gas-phase reaction CH3C(CH2)NCCH2 → CH3CCH2 + CH2CN; a collision-limit estimate on CCSD(T)//PBE0-D3(BJ) with Lindemann falloff (remark: not checked against measurements); log10(k_max / s⁻¹) at 300 °C in 100 Pa N2, with k_max an upper bound on the rate constant -4.9
low-density amorphous InGaZnO4 (5.53 g/cm³), Zn atom (bonded to 5 O; 3.80 Å from the defect) at an O vacancy holding one H (charge +1; as H on metal; the missing O was bonded to 1 Ga and 3 Zn; nearest metals Ga at 1.9 Å, Zn at 2.1 Å, Zn at 2.7 Å, Zn at 3.3 Å and Zn at 3.4 Å); r2SCAN (remark: such values missed their lab check; a learned potential made the glass); ⁶⁷Zn quadrupolar coupling constant C_Q -27.3 MHz; electric field gradient asymmetry parameter 0.30
CH3CHC adsorbed on the Si-terminated (10-11) surface of hexagonal MoSi2; rev-vdW-DF2 (remark: this method missed its lab check); formation energy relative to CH4(g) and H2(g) 2.43 eV
splitting of CH2C(O)CHCC* into co-products CCCHCO* and CH2* on the (0001) face of cobalt; rev-vdW-DF2; stretched C–C distance of the dissociating bond in the transition state 1.97 Å; imaginary frequency of the transition state (magnitude, rigid slab) 384 1/cm; q_ads(TS), net Bader charge -1.65 e; zero-point energy correction to the forward activation energy -0.12 eV
loss of one F atom from adsorbed SiF3CH3 to the surface, forming SiF2CH3* and F*, on Si-terminated NbSi2(10-12); harmonic transition-state theory on rev-vdW-DF2 (remark: this method missed its lab check on barriers); log10 of the forward rate coefficient in s⁻¹ at 200 °C 3.2; log10 of the forward rate coefficient in s⁻¹ at 300 °C 4.7; log10 of the forward rate coefficient in s⁻¹ at 400 °C 5.7; log10 k_b (s⁻¹ per site, unit coverages) at 300 °C 4.8; log10 of the reaction probability per incident gas molecule at 300 °C -8.4
amorphous phase of In-Ga-Zn-O with 2:1:1 cation stoichiometry, In atom (neighbours O at 2.06, 2.11, 2.12 and 2.24 Å; H at 1.81 Å; nearest metal Ga at 3.04 Å; 1.81 Å from the defect) at an O vacancy holding two H (charge +2; as one H on metal and a hydroxyl; the missing O was bonded to 3 In; nearest metals In at 1.9 Å, In at 2.1 Å, In at 2.3 Å, In at 3.1 Å and Ga at 3.3 Å); r2SCAN ΔSCF (remark: not checked against measurements; a learned potential made the glass; without the cell's charged background, about 0.2 eV higher per unit of positive charge); XPS chemical shift ΔE_b of the In 3d level relative to its mean in the defect-free film 0.33 eV
hexagonal Ru [P6_3/mmc], Ga replacing Ru at the I_2 fault, (0001) plane,; RPBE on r2SCAN geometries (remark: not checked against measurements; the reference site may not be converged); segregation energy at the site closest to the fault plane (negative = bound) -0.465 eV
the gas-phase dissociation AlHEt → AlEt + H; CCSD(T)//ωB97X-D3(BJ) (remark: not checked against measurements); dissociation energy at 0 K 1.97 eV
amorphous phase of In-Ga-Zn-O with 1:3:2 cation stoichiometry, Ga atom (neighbours O at 1.82, 1.82 and 1.86 Å; nearest metal Zn at 2.93 Å; 1.79 Å from the defect) at an O vacancy (charge +1; the missing O was bonded to 1 In and 2 Ga; nearest metals Ga at 1.8 Å, Ga at 1.9 Å, In at 2.7 Å, Zn at 3.4 Å and In at 3.5 Å); HSE06 on r2SCAN geometries (remark: a learned potential made the glass; this form is never the stable one in HSE06); spin-up minus spin-down s-electron count in the atomic PAW sphere 0.044 electrons; n_p↑ − n_p↓ within the atomic PAW sphere 0.071 electrons; net spin of d character in the atom's projector augmented-wave sphere 0.014 electrons
Si(100)-(2×1), with one H on each dimer atom, reaction Si-H* + MoO2Cl2 → Si-MoO2Cl* + HCl (ligand exchange on a hydrogen-ended surface), 1.18 nm² cell; rev-vdW-DF2//r2SCAN+rVV10 (remark: not checked against measurements); adsorption energy before reaction (negative if bound) -0.38 eV; reaction energy from separated reactants to separated products 0.63 eV; reaction energy ΔE, separated reactants → adsorbed products (before desorption) 0.44 eV; E_des (product) 0.19 eV
amorphous SiO2 with 4.1 OH/nm², methanesulfonic acid adsorbed, 1.45 nm² periodic slab model; HSE06-D3(BJ)//r2SCAN+rVV10 (remark: not checked against measurements; one patch of a glass that a learned potential made; the slab has a lower form); molecular ΔE_ads (negative for binding) -1.32 eV
amorphous Ga-Zn-O with Ga:Zn = 5:1, O atom (bonded to 3 Ga at 1.81 to 1.90 Å), non-defective cell, melt-quench realization 1; HSE06 on r2SCAN geometries (remark: such values missed their lab check; a learned potential made the glass); electric quadrupole coupling constant C_Q of the O-17 nucleus 5.74 MHz
fluorinated wurtzite ZnO(10-10), with 11.9 F per nm², surface Zn atom (bonded to 3 O, and to Cl of the adsorbate; 2.6 Å below the adsorbate-free surface's top heavy atom) beside reacted MoO2Cl2 (split into ClMoO2 (on F, O and Zn) and Cl (on Zn)), coverage 0.75 per nm²; r2SCAN on r2SCAN+rVV10 geometries (remark: the surface is metastable, as it has a lower form; other products may be lower); Q_Bader of Zn (ground state) 1.25 e; final-state Bader charge of Zn, including the core-hole charge 1.82 e
single Nb adatom on a free-standing pristine 1T-SnS2 monolayer; rev-vdW-DF2 on r2SCAN+rVV10 geometries (remark: not checked against measurements; may not be converged; assumes that the spin changes freely); barrier to cross the sheet from its most stable binding site 3.62 eV
reaction AlI* + H* → Al* + HI* on Al-terminated θ-CuAl2(001); optB88-vdW//rev-vdW-DF2 (remark: this method puts whole depositions too far uphill); energy change of the surface reaction, each species adsorbed on its own 1.33 eV
GaCl3 on the bare RuAl(110) surface, coverage 1.00 per nm², reacted: split into GaCl (on Ru) and 2 × Cl (on Al and Ru), 2 Ga-Cl bonds opened; r2SCAN+rVV10; minimum Ga-Ru distance between adsorbate Ga and surface Ru 2.38 Å; minimum Cl-Ru distance between adsorbate Cl and surface Ru 2.46 Å; minimum Cl-Al distance between adsorbate Cl and surface Al 2.40 Å
initially bare TiN(100) with 11.2 × 10¹⁴ N cm⁻² replaced by O, reaction N(surface) + 1/2 O2(g) → O(surface) + 1/2 N2(g), in-plane supercell area: 0.71 nm2; rev-vdW-DF2//r2SCAN+rVV10 (remark: not checked against measurements; the slab may be too thin); mean ΔE_rxn from zero up to this coverage -1.74 eV
amorphous phase of In-Ga-Zn-O with 1:1:2 cation stoichiometry, metal with a share of the trapped electrons at an O vacancy (charge 0); r2SCAN (remark: such values missed their lab check; a learned potential made the glass; some sites include a lasting rearrangement of the glass); average absolute value of e²qQ/h (C_Q) for ⁷¹Ga at 14 such sites occupied by gallium 16.7 MHz; lowest gallium-71 quadrupolar coupling magnitude C_Q across 14 sites where the atom is gallium 7.0 MHz; maximum absolute ⁷¹Ga quadrupolar coupling constant C_Q among 14 sites where that atom is Ga 28.4 MHz; 1σ site-to-site scatter of the unsigned ⁷¹Ga quadrupole coupling C_Q (e²qQ/h) for 14 sites where the atom in question is Ga 6.3 MHz
tetragonal Sn [I4_1/amd], [10-1](101) slip; PBEsol on r2SCAN geometries (remark: not checked against measurements); unstable stacking-fault energy, relaxed only along the normal 360 mJ/m²
bulk solid phase of CaF2 [Fm-3m], etch reaction CaF2(s) + CH4(g) → CaF(CH3)(g) + HF(g); RPBE//r2SCAN+rVV10 (remark: only r2SCAN+rVV10 has a lab check's verdict); ΔE_overall per atom removed 5.84 eV
one additional N atom incorporated in an amorphous MoN matrix, ensemble average over cells, no zero-point contribution; RPBE on rescaled r2SCAN geometries (remark: not checked against measurements; the glass itself settled at a saddle, which makes this unsure; a most stable site has a host atom moved to another place, and a lower one may have been missed; one hop may have a higher saddle; the chain of hops may not join up in DFT; leaves out a cell with no converged saddle; exchange with the host's own atoms wasn't searched, and may be easier; for H in metallic glasses such barriers are mostly above the measured ones; a learned potential made the glass); diffusion energy barrier 2.30 eV
near-interfacial V_O in Si0.75Ge0.25(001)/SiO2/HfO2 (Si0.75Ge0.25 pseudomorphic to Si), 2.6 Å into the amorphous SiO2 from interface 1, the upper (001) face of Si0.75Ge0.25 against SiO2, total charge +1, reaction: among the atoms of Si-H-Si, a step that breaks Si-H and forms O-H; r2SCAN + transition-state theory with a kT/h prefactor (remark: one path at one site in one model; a more direct path may be much lower; not checked against measurements); log10(k_f/s⁻¹) with zero-point energy correction at 125 °C -18.4; log10(k_f/s⁻¹) with zero-point energy correction at 400 °C -5.4; log10 k_r (s⁻¹, ZPE-corrected, T = 125 °C) -2.6; log10 k_r (s⁻¹, ZPE-corrected, T = 400 °C) 4.0
clean Mo(110) surface, C atom (bonded to H, 2 C and Ru; one of 4 alike) of intact adsorbed tricarbonyl(1,3-cyclohexadiene)ruthenium, θ = 0.89 nm⁻²; PBEsol ΔSCF on r2SCAN+rVV10 geometries (remark: not checked against measurements; a charge-transfer final state, so the main line may lie higher); core-level C 1s binding-energy shift (relative to C bonded to H, 2 C and Ru in gaseous Ru(chd)(CO)3, 1.43, 1.51 and 2.22 Å from its heavy neighbours, after adding the adsorbate-free surface's work function) -1.38 eV
hydrogen interstitial close to the amorphous Al2O3/amorphous In3GaZn2O8 interface, 0.2 Å deep in the amorphous Al2O3 measured from interface #2, number of bonds: 1 to O for charge +1 e, 1 to Ga for charge -1 e; HSE06 (remark: one site in one model; one charge is only metastable; this method missed its lab check); defect level (+1/-1) above E_V of a-In3GaZn2O8 3.54 eV; E_c − E(+1/-1), amorphous In3GaZn2O8 -1.28 eV; defect level (+1/-1) above E_V of a-Al2O3 4.04 eV; E_c − E(+1/-1), amorphous Al2O3 1.40 eV